r2SCAN predicts that the point defect v_{O}× in V₂SiO₅ (P1̄) has a vacancy-induced change in total magnetic moment of 0.00 μB.

r2SCAN predicts that the point defect V_{Sn}× in La₃AgSn₃ (C2/m) has a vacancy-induced change in total magnetic moment of 0.09 μB.

r2SCAN predicts that the point defect V_{Se}× in HgCdOSe (Pca2₁) has a vacancy-induced change in total magnetic moment of 0.00 μB.

r2SCAN gives the point defect V_{N}× in Zr₄TiN₅ (I4/m) a vacancy-induced change in total magnetic moment of 0.00 μB.

r2SCAN+rVV10 gives the point defect V_{Ag}× in Ag₂Ga₂SeS₃ (C2) a vacancy-induced change in total magnetic moment of 0.00 μB.

r2SCAN gives the point defect V_{O}× in NiGaAlO₄ (P4₁22) a vacancy-induced change in total magnetic moment of 0.00 μB.

r2SCAN predicts that a neutral Zn vacancy in Ba3Zn5In2O11 (F-43m) has a vacancy-induced change in total magnetic moment of 2 μB.

r2SCAN predicts that the point defect V_{Pr}× in Pr₂MgIr₂ (Immm) (remark: 4f moments left out) has a vacancy-induced change in total magnetic moment of 0.00 μB.

r2SCAN gives the point defect V_{Pd}× in ScPd₂Si (Pnma) a vacancy-induced change in total magnetic moment of 0.00 μB.

r2SCAN gives the point defect V_{O}× in spinel magnesium gallium oxide a vacancy-induced change in total magnetic moment of 0.00 μB.

r2SCAN predicts that the point defect V_{N}× in Ca₄N₂S (Cmcm) has a vacancy-induced change in total magnetic moment of 1 μB.

r2SCAN gives the point defect v_{O}× in zircon-type scandium orthovanadate (I4₁/amd) a vacancy-induced change in total magnetic moment of 0.00 μB.